With r2SCAN+SOC, we obtain for MoHf3N4 (I4/mmm, no. 139) a density of states within about 0.2 eV of the Fermi level of 0.490 states/eV per atom.